At the r2SCAN level, an O atom (bonded to 3 In and 1 Zn; 3.47 Å from the defect) at an O vacancy holding one H (charge -1; as H on metal; the missing O was bonded to 2 In and 2 Zn; nearest metals Zn at 1.8 Å, In at 2.1 Å, Zn at 2.1 Å, In at 2.4 Å and Ga at 3.3 Å) in amorphous InGaZnO4 (cooled at 270 K/ps) (remark: not checked against measurements; a learned potential made the glass; it may ionize in a larger cell; metals trap two of the electrons, and in HSE06 such forms are almost never as stable as charge +1; without the cell's charged background, about 0.2 eV higher per unit of positive charge; with the core hole its sign may differ) shows an initial-state oxygen 1s core-electron binding energy minus its mean value in the film without defects of 0.43 eV and an initial-state O 1s core-level binding energy shift relative to the same atom in the defect-free structure of -0.22 eV.